DFT results

With DFT-r2SCAN, we obtain for Ni migration along the Σ9 (221)[11̄0] symmetrical tilt grain boundary in fcc Al (remark: this method missed its lab check) a relative stability of substitutional Ni (energy above the lowest-energy Ni state there) of 0.44 eV, an energy difference between the substitutional Ni–vacancy pair on Al sites and the most stable state of Ni there of 0.61 eV and a ΔE_int for Ni (interstitial or interstitialcy, relative to the most stable Ni state there) of 0.00 eV.